Task: estimate the HSE result for VTlF4 (P2_1/m).
Answer: highest V on-site moment magnitude within atom-centered spheres 1.52 μB

Q: What does HSE give for V2In3F9 (R-3c)?
A: The highest V on-site moment magnitude within atom-centered spheres is 1.51 μB.